- trigonal GaZn2Ti3 (space group P-3m1): r²SCAN ρ_calc 6.212 g/cc, mean nearest-neighbour (NN) spacing 2.677 angstrom, a-axis length 4.426 angstrom, lattice parameter c 5.422 angstrom, average distance from the Ti site to the atoms in its nearest-neighbour shell 2.849 angstrom
- trigonal Ta3Ti3C2N4 (space group P3m1): r²SCAN ρ_calc 10.32 g/cc, mean nearest-neighbour (NN) spacing 2.151 angstrom, a-axis length 3.068 angstrom, lattice parameter c 15.13 angstrom, avg. NN distance at the Ta site (6 neighbors) 2.201 angstrom
- K2Tl2SeS3 (space group Fmm2): r²SCAN ρ_calc 5.042 g/cc, mean nearest-neighbour (NN) spacing 2.793 angstrom, a-axis length 6.975 angstrom, cell parameter along the b axis 11.23 angstrom, lattice parameter c 11.14 angstrom, average distance d_avg from Se to the 2 nearest atoms 2.680 angstrom
- Ag3PO4 (space group I-42m): r²SCAN ρ_calc 6.074 g/cc, mean nearest-neighbour (NN) spacing 1.846 angstrom, a-axis length 4.874 angstrom, lattice parameter c 9.634 angstrom, avg. NN distance at the Ag site (4 neighbors) 2.347 angstrom [observed: Ag3PO4 (P-43n): density 6.37 g/cm³]
- tetragonal V2Sr3O6 (space group I4/mmm): r²SCAN ρ_calc 5.115 g/cc, mean nearest-neighbour (NN) spacing 2.095 angstrom, a-axis length 3.866 angstrom, lattice parameter c 20.01 angstrom, avg. NN distance at the V site (5 neighbors) 1.945 angstrom
- tetragonal BiGa2Rh4V4Sb (space group I-4): HSE ρ_calc 8.752 g/cc, mean nearest-neighbour (NN) spacing 2.480 angstrom, a-axis length 5.906 angstrom, lattice parameter c 11.81 angstrom, avg. NN distance at the V site (10 neighbors) 2.796 angstrom
- cubic RuMo (space group Pm-3m): GGA-PBEsol ρ_calc 11.24 g/cc, mean nearest-neighbour (NN) spacing 2.664 angstrom, a-axis length 3.076 angstrom, avg. NN distance at the Mo site (8 neighbors) 2.664 angstrom
- tetragonal NiCuPt2Zr8 (space group I4/mmm): r²SCAN ρ_calc 8.809 g/cc, mean nearest-neighbour (NN) spacing 2.861 angstrom, a-axis length 4.663 angstrom, lattice parameter c 21.54 angstrom, average distance d_avg from Cu to the 8 nearest atoms 2.845 angstrom, average distance d_avg from Ni to the 8 nearest atoms 2.845 angstrom
- tetragonal Cu2AgAu (space group I4/mmm): r²SCAN ρ_calc 12.41 g/cc, mean nearest-neighbour (NN) spacing 2.684 angstrom, a-axis length 4.051 angstrom, lattice parameter c 7.042 angstrom, avg. NN distance at the Au site (12 neighbors) 2.744 angstrom
- hexagonal SrCa2I6 (space group P-62m): HSE ρ_calc 4.679 g/cc, mean nearest-neighbour (NN) spacing 3.306 angstrom, a-axis length 8.570 angstrom, lattice parameter c 5.185 angstrom, average distance from the I site to the atoms in its nearest-neighbour shell 3.769 angstrom
- Hf3ZrAl2 (space group P-3m1): r²SCAN ρ_calc 9.451 g/cc, mean nearest-neighbour (NN) spacing 2.845 angstrom, a-axis length 4.837 angstrom, lattice parameter c 5.903 angstrom, avg. NN distance at the Zr site (14 neighbors) 3.132 angstrom
- tetragonal MoGeAs (space group P4/nmm): r²SCAN ρ_calc 8.298 g/cc, mean nearest-neighbour (NN) spacing 2.626 angstrom, a-axis length 3.560 angstrom, lattice parameter c 7.691 angstrom, avg. NN distance at the Mo site (9 neighbors) 2.689 angstrom
- tetragonal Ir8MnTi (space group P4/m): r²SCAN ρ_calc 19.19 g/cc, mean nearest-neighbour (NN) spacing 2.691 angstrom, a-axis length 6.062 angstrom, lattice parameter c 3.864 angstrom, average distance d_avg from Mn to the 12 nearest atoms 2.731 angstrom, average distance d_avg from Ti to the 12 nearest atoms 2.711 angstrom
- monoclinic Mn3Ti5Ge4 (space group C2/m): GGA-PBEsol ρ_calc 6.689 g/cc, mean nearest-neighbour (NN) spacing 2.514 angstrom, a-axis length 5.067 angstrom, cell parameter along the b axis 13.48 angstrom, lattice parameter c 5.066 angstrom, lattice parameter β (conventional cell) 94.71 °
- orthorhombic Sr2SnO4 (strontium orthostannate) (space group Pbam): r²SCAN ρ_calc 5.734 g/cc, mean nearest-neighbour (NN) spacing 2.202 angstrom, a-axis length 6.088 angstrom, cell parameter along the b axis 10.10 angstrom, lattice parameter c 3.372 angstrom, avg. NN distance at the Sr site (7 neighbors) 2.575 angstrom
- Ti2CoSi (space group F-43m): r²SCAN ρ_calc 5.658 g/cc, mean nearest-neighbour (NN) spacing 2.592 angstrom, a-axis length 5.987 angstrom, avg. NN distance at the Si site (8 neighbors) 2.592 angstrom
- tetragonal Zn2Pt (space group I4/mmm): r²SCAN ρ_calc 12.52 g/cc, mean nearest-neighbour (NN) spacing 2.657 angstrom, a-axis length 2.828 angstrom, lattice parameter c 10.81 angstrom, avg. NN distance at the Zn site (12 neighbors) 2.749 angstrom
- Sr2AuAs (space group R-3m): r²SCAN ρ_calc 5.706 g/cc, mean nearest-neighbour (NN) spacing 3.147 angstrom, a-axis length 4.631 angstrom, lattice parameter c 21.02 angstrom, avg. NN distance at the As site (6 neighbors) 3.093 angstrom
- monoclinic ordered SrBa0.5Ca0.5MgPAs (space group Cm): r²SCAN ρ_calc 3.623 g/cc, mean nearest-neighbour (NN) spacing 2.787 angstrom, a-axis length 16.48 angstrom, cell parameter along the b axis 4.364 angstrom, lattice parameter c 7.815 angstrom, lattice parameter β (conventional cell) 91.20 °
- RaBaSe2 (space group R-3m): HSE ρ_calc 5.675 g/cc, mean nearest-neighbour (NN) spacing 3.350 angstrom, a-axis length 4.759 angstrom, lattice parameter c 23.33 angstrom, avg. NN distance at the Ba site (6 neighbors) 3.334 angstrom
- trigonal VHf2S3Se3 (space group P3m1): rVV10 ρ_calc 6.058 g/cc, mean nearest-neighbour (NN) spacing 2.577 angstrom, a-axis length 3.638 angstrom, lattice parameter c 17.72 angstrom, avg. NN distance at the V site (6 neighbors) 2.465 angstrom
- orthorhombic MgBaTe2 (space group Cmcm): r²SCAN ρ_calc 4.675 g/cc, mean nearest-neighbour (NN) spacing 2.956 angstrom, a-axis length 4.630 angstrom, cell parameter along the b axis 15.72 angstrom, lattice parameter c 8.138 angstrom, avg. NN distance at the Te site (2 neighbors) 2.770 angstrom
- tetragonal Pt2Zr (space group I4/mmm): r²SCAN ρ_calc 15.25 g/cc, mean nearest-neighbour (NN) spacing 2.803 angstrom, a-axis length 3.476 angstrom, lattice parameter c 8.680 angstrom, avg. NN distance at the Zr site (10 neighbors) 2.850 angstrom
- tetragonal Mn2Ta (space group I4/mmm): r²SCAN ρ_calc 12.31 g/cc, mean nearest-neighbour (NN) spacing 2.550 angstrom, a-axis length 2.982 angstrom, lattice parameter c 8.821 angstrom, avg. NN distance at the Ta site (8 neighbors) 2.592 angstrom